Computed values

[PBE] Hf2Pb2N3F3 [Pmmm], at 16 GPa: unit-cell parameter a = 3.927 Å, unit-cell parameter b = 4.122 Å, cell length c = 8.449 Å, crystal density = 10.57 g/cm³, nearest-neighbor distance averaged over all atoms = 2.197 Å, smallest first-neighbour distance of hafnium = 1.991 Å
[PBEsol] HfTi2CN2 [Immm], -0.8% biaxial strain in the (100) plane: unit-cell parameter a = 3.080 Å, unit-cell parameter b = 4.355 Å, cell length c = 9.097 Å, crystal density = 8.552 g/cm³, nearest-neighbor distance averaged over all atoms = 2.152 Å, smallest first-neighbour distance of nitrogen = 2.152 Å
[LDA] PdPtAu2 [P-6m2]: unit-cell parameter a = 2.770 Å, cell length c = 9.390 Å, crystal density = 18.51 g/cm³, nearest-neighbor distance averaged over all atoms = 2.770 Å
[PBEsol] Mn3ZnMgLiO8 [R3m], -0.75% biaxial strain in the (0001) plane: unit-cell parameter a = 5.674 Å, cell length c = 14.57 Å, crystal density = 4.775 g/cm³, nearest-neighbor distance averaged over all atoms = 1.910 Å, smallest first-neighbour distance of magnesium = 2.025 Å, d_max from Mg to its first coordination shell = 2.034 Å
[PBEsol] LaPtNiSi2 [I4mm]: unit-cell parameter a = 4.169 Å, cell length c = 9.804 Å, crystal density = 8.746 g/cm³, nearest-neighbor distance averaged over all atoms = 2.513 Å
[PBE+D3(BJ)] ZrPtS2Se2 [P3m1]: unit-cell parameter a = 3.674 Å, cell length c = 11.22 Å, crystal density = 6.434 g/cm³, nearest-neighbor distance averaged over all atoms = 2.535 Å, smallest first-neighbour distance of platinum = 2.505 Å, d_max from Pt to its first coordination shell = 2.509 Å
[PBEsol] GeSiN2O [P21], +2% uniaxial strain along [010]: unit-cell parameter a = 5.372 Å, unit-cell parameter b = 5.101 Å, cell length c = 5.395 Å, crystal density = 3.639 g/cm³, nearest-neighbor distance averaged over all atoms = 1.710 Å, smallest first-neighbour distance of oxygen = 1.643 Å
[rVV10] Zr2NbLuH6 [Amm2], at 1.5 GPa: unit-cell parameter a = 5.880 Å, unit-cell parameter b = 3.056 Å, cell length c = 11.96 Å, crystal density = 7.056 g/cm³, nearest-neighbor distance averaged over all atoms = 1.989 Å, mean distance between the lutetium site and the 6 closest atoms = 2.142 Å
[PBE] Zn2SnMgO4 [P-42m], +1.6% uniaxial strain along [001]: unit-cell parameter a = 4.828 Å, cell length c = 4.827 Å, crystal density = 4.986 g/cm³, nearest-neighbor distance averaged over all atoms = 2.062 Å, smallest first-neighbour distance of magnesium = 2.028 Å, d_max from Mg to its first coordination shell = 2.028 Å
[PBE+D3(BJ)] ordered In0.5Ga0.5S [P-6m2], -2.25% uniaxial strain along [1-100]: unit-cell parameter a = 3.676 Å, cell length c = 15.90 Å, crystal density = 4.374 g/cm³, nearest-neighbor distance averaged over all atoms = 2.430 Å, smallest first-neighbour distance of sulfur = 2.370 Å, d_max from S to its first coordination shell = 2.495 Å
[PBE] ordered W0.5Mo0.5CoAl2 [Pmm2] (remark: not the ground state): unit-cell parameter a = 3.509 Å, unit-cell parameter b = 3.859 Å, cell length c = 8.234 Å, crystal density = 7.531 g/cm³, nearest-neighbor distance averaged over all atoms = 2.589 Å, smallest first-neighbour distance of cobalt = 2.564 Å
[r2SCAN] ordered Hf0.4Zr0.2Ti0.4N [Imm2], -0.8% biaxial strain in the (100) plane: unit-cell parameter a = 3.154 Å, unit-cell parameter b = 4.404 Å, cell length c = 15.56 Å, crystal density = 9.436 g/cm³, nearest-neighbor distance averaged over all atoms = 2.193 Å, smallest first-neighbour distance of titanium = 2.182 Å